r2SCAN meta-GGA run on orthorhombic Cu1 Mn1 Rb1 Te2 (space group Imm2) finished: lattice constant a = 4.342 Å, lattice constant b = 4.342 Å, lattice constant c = 15.34 Å
r2SCAN meta-GGA run on Ti₅Al₂C₃ MAX phase, vanadium at the Al position, 1 out of 8 finished: substitution energy = 1.69 eV
BEEF-vdW run on monoclinic B4 Co3 Fe5 (space group Cm), neutral Co vacancy (next to 4 B, 4 Co and 7 Fe), supercell size: 36 atoms, reference: pure elements (remark: doubtful: it includes the strain energy of another functional's geometry) finished: formation energy = 1.89 eV
r2SCAN+SOC run on TiWMn4 (space group F-43m), neutral Ti vacancy, 24-atom cell finished: density of states within about 0.4 eV of the Fermi level = 1.248 states/eV per atom
r2SCAN+D3(BJ) run on Ti4TaNb3Te4 (space group I4mm) finished: volume = 21.0 Å³/atom
HSE06 hybrid DFT run on rhombohedral Ni2 Rh1 Sc4 Zn1 (space group R3̄m), Ag at the Rh position, 1 out of 4 finished: substitution energy = 2.25 eV
HISS+SOC run on trigonal Cl6 Li2 Te1 (space group P3̄1m), sheet, number of layers: 2 finished: ionization energy = 8.04 eV
r2SCAN+SOC run on (100) tetragonal C1 Ge4 Sn1 surface (space group I4̄m2), H-terminated 3.8 Å slab finished: ionization energy = 4.17 eV
r2SCAN meta-GGA run on orthorhombic Ag4 Au1 Ga1 (space group Amm2), neutral Au vacancy, supercell size: 36 atoms finished: density of states within about 0.4 eV of the Fermi level = 0.264 states/eV per atom
HSE06 hybrid DFT run on monoclinic Mo1 Ta9 (space group C2/m) finished: formation energy = -0.04 eV/atom
MACE-MPA-0 (machine-learned potential) run on tetragonal Co6 Sc4 Ta1 Zr1 (space group I4/mmm) finished: volume = 15.3 Å³/atom
PET-MAD-S 1.6 (machine-learned potential) run on monoclinic Cd2 Hg1 La4 Si4 Zn1 (space group C2) finished: volume = 24.4 Å³/atom
HSE06+D3 run on AlPS4 (space group C2/m), sheet, 3 layers finished: calculated band gap = 3.22 eV
HISS run on (001) orthorhombic P1 Rh1 Ta1 surface (space group Pnma), film thickness 14.3 Å (remark: doubtful: it includes the strain energy of another functional's geometry) finished: surface energy = 2.52 J/m2
DFT (PBEsol) run on (101̄0) rhombohedral Rh1 Ru5 surface (space group R32), film thickness 8.1 Å finished: surface energy = 3.74 J/m2
HSE06 hybrid DFT run on (110) orthorhombic As1 Ga1 In1 Sb1 surface (space group P222₁), film thickness 17.3 Å finished: calculated smallest direct gap = 0.950 eV
MACE-MPA-0 (machine-learned potential) run on phi-AgIn₂ (space group I4/mcm), Ti at the In position, 1 out of 16 finished: substitution energy = 0.66 eV
HSE06 hybrid DFT run on monoclinic As3 Mo1 Nb1 (space group C2/m), Si at the As position (next to 3 Mo and 1 Nb), 1 out of 18 finished: density of states within about 0.4 eV of the Fermi level = 0.326 states/eV per atom
HSE06+D3(BJ) run on AuI (space group C2/m), sheet, 2 layers finished: electron affinity = 3.02 eV
HSE06 hybrid DFT run on (110) orthorhombic Au1 Cu2 Zn1 surface (space group Pmmm), film thickness 8.7 Å finished: calculated band gap = 0.00 eV
r2SCAN+rVV10 run on tetradymite-type Sb₂SeTe₂, Bi at the Se position, 1 out of 7 finished: calculated gap between filled and empty levels = 0.000 eV
rMS-RPBEl run on Co1 Se2, (100) film, ~9 Å thick, outermost Se replaced by S finished: work function = 5.17 eV
DFT (PBEsol) run on (101̄0) hexagonal Ni2 Sb1 Sc1 surface (space group P6₃/mmc), film thickness 7.2 Å finished: work function = 3.74 eV
r2SCAN meta-GGA run on tetragonal Ca1 Ga2 Pt1 Rh1 (space group P4/nmm) (remark: doubtful) finished: density of states within about 0.2 eV of the Fermi level = 0.339 states/eV per atom